DFT results

Calculations on an O atom (bonded to 1 In and 2 Zn at 1.91 to 2.05 Å) in amorphous InGaZnO4 with a low mass density of 5.24 g cm⁻³ (defect-free quenched configuration #1) with LAK on r²SCAN geometries (remark: such values missed their lab check; a learned potential made the glass; the sign means little, as η is near 1) yield a ¹⁷O C_Q of -4.02 MHz.

With CCSD(T)//ωB97X-D3(BJ), we obtain for the gas-phase dissociative electron attachment e⁻ + BMe2(OSiH3) → BMe(OSiH3) + CH3⁻ (remark: not checked against measurements) a thermodynamic energy threshold E_thr at 0 K of 4.28 eV.

With r²SCAN-D4//PBE0-D3(BJ), we obtain for the gas-phase reaction PH2(OiPr) → PH + iPrOH (remark: not checked against measurements) a ΔH_298K for the reaction of 210.2 kJ mol⁻¹.

With PBE0-D3(BJ) on r²SCAN+rVV10 geometries, we obtain for the reaction Hf-N + NH3 → Hf-NH2 + H-N of one molecule with one Hf-N bond in amorphous phase of Hf2Si2O5N2 (at one 2.06 Å Hf–N bond selected for a low transition-state energy, attacked Hf coordinated by 3 O and 2 N, leaving N by 4 Hf at 94°, 103° and 136° to that bond) (remark: a learned potential made the glass) a calculated HOMO–LUMO gap at Γ of the initial molecule-free cell of 4.85 eV and a calculated E_g (supercell, Γ, pre-reaction complex) of 4.95 eV.